Task: estimate the rVV10 result for As substituting for S (site 4 of 4) in In3GaSe2S2 in P3m1 (1 in 12) (remark: doubtful: the moment doesn't fit the electron count, so bands are partly filled on this k-mesh).
Answer: net spin moment of the cell 0.550 μB and largest spin moment on one atom 0.080 μB

Q: What does HISS+SOC give for the (10-10) ordered YPt₂In₀.₅Ga₀.₅ surface in P-3m1, #164 (d_slab = 11.5 Å)?
A: The work function is 3.75 eV.

Task: estimate the DFT-r2SCAN result for a Re_{Ti} center in Se₄Ti₃ in P6₃/m, #176 (on 1 of 12 sublattice sites).
Answer: density of states within about 0.4 eV of the Fermi level 0.604 states/eV per atom

Q: What does DFT-HSE06 give for a Zn_{C} center (2-fold site) in alpha-magnesium sesquicarbide (on 1 of 24 sublattice sites)?
A: The substitution energy is 5.26 eV.

Q: What does r²SCAN+rVV10 give for ordered SiSe₀.₂₅S₀.₇₅ in P1, #1?
A: The formation energy is -0.48 eV/atom.

Task: estimate the MS2 result for ordered In₀.₅Ga₀.₅BN₂ in I-42m, #121.
Answer: theoretical widest gap near the Fermi level 2.207 eV and theoretical gap between filled and empty levels 2.207 eV

Task: estimate the DFT-r2SCAN result for the (100) surface of IrBiSe in P21/c (12.7 Å film).
Answer: mean distance to the nearest neighbour 2.504 Å, distance between the film's outermost nuclei 10.77 Å and shortest distance between two atoms 2.323 Å

Q: What does DFT-PBEsol give for the (110) Cr₄FeNb₅ surface in P4/mmm, #123 (d_slab = 8.6 Å)?
A: The magnetic moment is 0.18 μB/atom.

Task: estimate the r²SCAN-L result for NiZn₆ in Cmcm, #63.
Answer: density of states within about 0.4 eV of the Fermi level 0.270 states/eV per atom

Task: estimate the DFT-r2SCAN result for CoNiRuSi₂ in Pmma, #51.
Answer: theoretical band gap 0.00 eV

Q: What does DFT-HSE06 give for Ag₂AuRbSe₂ in C2/m, #12?
A: The formation energy is -0.54 eV/atom.

Q: What does SevenNet-l3i5 (machine-learned potential) give for AsBe₂PSr in I4mm, #107?
A: The elastic constant C44 is 16.14 GPa, the Poisson's ratio (Hill average) is 0.329, the longitudinal speed of sound in a polycrystal is 4.770 km/s, the transverse speed of sound in a polycrystal is 2.406 km/s and the elastic Debye temperature is 307.4 K.

Task: estimate the PBEsol+DMFT result for a neutral v_{O} center (next to 1 Ca and 5 Mg) in CaMg₆O₈V in P4/mmm, #123 (32-atom supercell).
Answer: largest lasting moment of a d shell in the paramagnet 2.919 μB and largest instantaneous moment of a d shell 2.992 μB

Task: estimate the PET-OMat-S (machine-learned potential) result for Fe2Ga8AlIn in I4/m.
Answer: formation energy -0.07 eV/atom

Q: What does DFT-r2SCAN give for CrO₄ScZn in Imma, #74?
A: The lattice constant a is 5.929 Å, the lattice constant b is 6.128 Å and the lattice constant c is 8.501 Å.

Q: What does PET-OMAD-S (machine-learned potential) give for Au₈Hf₃Sc₃ in Amm2, #38?
A: The shear modulus (Hill average) is 54.52 GPa, the Young's modulus (Hill average) is 143.0 GPa, the highest zone-centre vibration of the computed cell is 233.6 cm⁻¹, the energy of mixing from Sc3Au4 and Hf3Au4 in the I4/mmm structure is 8.913 meV/atom, the Poisson's ratio (Hill average) is 0.312 and the longitudinal speed of sound in a polycrystal is 3.720 km/s.

Q: What does SevenNet-l3i5 (machine-learned potential) give for a neutral V_{Ta} center (site 2 of 3) in Nb₄Ta₃Zr in P4/mmm, #123 (32 atoms per supercell, pure elements as reference)?
A: The formation energy is 2.99 eV.

Task: estimate the DFT-r2SCAN result for L12 Cu₃Pt.
Answer: volume 12.5 Å³/atom

Task: estimate the N12 result for Ru3B in Cmcm.
Answer: density of states within about 0.2 eV of the Fermi level 0.833 states/eV per atom

Task: estimate the r²SCAN+SOC result for a neutral La vacancy in La3AlO in Pm-3m (40-atom cell).
Answer: density of states within about 0.4 eV of the Fermi level 0.620 states/eV per atom

Task: estimate the DFT-HSE06 result for Ag substituting for Zn (site 2 of 2) in Zn3V2O8 in Cmce (1 in 6).
Answer: lattice constant a 6.112 Å, lattice constant b 11.59 Å, lattice constant c 8.447 Å, mean distance from the doped site to its 6 nearest neighbours 2.249 Å and change in volume per atom 2.812 %

Q: What does r²SCAN+D3(BJ)-ATM give for a Li_{Zn} center in ordered Cs₀.₅Rb₁.₅ZnSn in Pm, #6 (on 1 of 8 sublattice sites)?
A: The net spin moment of the cell is 0.997 μB and the largest spin moment on one atom is 0.098 μB.

Task: estimate the DFT-r2SCAN result for the (010) AgAu₅Sc₆ surface in Cmmm, #65 (d_slab = 7.2 Å).
Answer: theoretical band gap 0.00 eV

Q: What does SevenNet-0 (machine-learned potential) give for a neutral V_{O} center in cubic uranium dioxide (supercell of 24 atoms, under oxygen-rich conditions)?
A: The formation energy is 5.65 eV.

Q: What does DFT-r2SCAN give for the (001) surface of MnFe2Co2 in Fmmm (9.9 Å film)?
A: The work function is 4.51 eV.

Task: estimate the DFT (LDA) result for a neutral P_{Rh} center (14-fold site) in P₂Rh₅Sc₂ in P4/mmm, #123 (36 atoms per supercell, pure elements as reference) (remark: doubtful: it includes the strain energy of another functional's geometry).
Answer: formation energy -0.57 eV

Q: What does DFT-r2SCAN give for the (001) BiMg₄Pd surface in C2/c, #15 (d_slab = 7.9 Å)?
A: The density of states within about 0.2 eV of the Fermi level is 0.368 states/eV per atom.

Task: estimate the DFT (LDA) result for the (100) surface of IrCo7Ni2 in C2/m (18.7 Å film).
Answer: theoretical band gap 0.00 eV

Task: estimate the r²SCAN+rVV10 result for the (100) NiPRh surface in P4/nmm, #129 (d_slab = 5.2 Å).
Answer: work function 5.05 eV

Task: estimate the PET-OMAD-S (machine-learned potential) result for a neutral Pt vacancy (4-fold site) in Y2Pt3PdGe4 in P-4m2 (30-atom cell, from the pure elements).
Answer: formation energy 1.63 eV

Q: What does DFT-r2SCAN give for a neutral Hᵢ center in ordered Ba₀.₅Sr₀.₅Mg₂ in F-43m, #216 (24-atom supercell)?
A: The largest shift of a host atom is 0.099 Å.

Q: What does DFT-PBEsol give for the (110) PdPt₈ surface in I4/mmm, #139 (d_slab = 5.9 Å)?
A: The density of states within about 0.2 eV of the Fermi level is 1.906 states/eV per atom.